Calculated properties

formula; symmetry; case; functional; result
MoSi4C5; P3m1; substitutional As on the C site (site 3 of 5), site fraction 1/20; MS2; DOS within ~0.4 eV of EF 0.169 states/eV per atom
TiZrPb2O6; Pmm2; substitutional In on the Pb site, site fraction 1/6; DFT (PBE); "lattice parameter a 4.008 Å; lattice parameter b 7.927 Å; cell parameter along the c axis 4.554 Å; average bond length at the dopant site (4 nearest neighbors) 2.322 Å; lattice volume change on a per-atom basis 0.331 %"